Calculated properties

Crystal & Space group & System & Functional & Remark & Result \\
\hline
HfTiO4 (hafnium titanate) & P2/c & Cr replacing Hf & r2SCAN with HSE06 band edges & further charges may be stable & (+/0) defect level above the top of the valence band 1.48 eV; (+/0) defect level below the bottom of the conduction band 3.35 eV; (0/-) defect level above the top of the valence band 1.81 eV; (0/-) defect level below the bottom of the conduction band 3.02 eV; (-/2-) defect level above the top of the valence band 4.11 eV; (-/2-) defect level below the bottom of the conduction band 0.72 eV \\
Bi3InSn2Se8 & C2/m & In vacancy & HSE & further charges may be stable & (3+/3-) defect level above the top of the valence band 0.28 eV; (3+/3-) defect level below the bottom of the conduction band 0.37 eV \\
Ca3BN3 & P4/mmm & antisite N on the B sublattice & r2SCAN with HSE06 band edges & further charges may be stable & (0/-) defect level above the top of the valence band 1.08 eV; (0/-) defect level below the bottom of the conduction band 0.24 eV \\
orthorhombic bismuth tantalate & - & N replacing O, Wyckoff position 8e at (0.08, 0.1, 0.91) & r2SCAN with HSE06 band edges & further charges may be stable & (3+/-) defect level above the top of the valence band 1.64 eV; (3+/-) defect level below the bottom of the conduction band 2.81 eV \\
spinel zinc indate & Fd-3m & antisite In on the Zn sublattice & HSE & - & (+/0) defect level above the top of the valence band 2.92 eV; (+/0) defect level below the bottom of the conduction band 0.03 eV \\
Ga2TeS4 & I4/m & Br replacing S & DD-RSH-CAM & - & (+/-) defect level above the top of the valence band 1.70 eV; (+/-) defect level below the bottom of the conduction band 1.08 eV \\
Ba7Zr(BO3)6 & R-3 & Ho replacing Ba, site 3a: 0 0 0 & r2SCAN with HSE06 band edges & further charges may be stable; 4f levels left out & (+/0) defect level above the top of the valence band 4.47 eV; (+/0) defect level below the bottom of the conduction band 1.27 eV \\
delafossite AgInO2 & R-3m & F on O's site & HSE & - & (+/0) defect level above the top of the valence band 1.56 eV; (+/0) defect level below the bottom of the conduction band 0.06 eV \\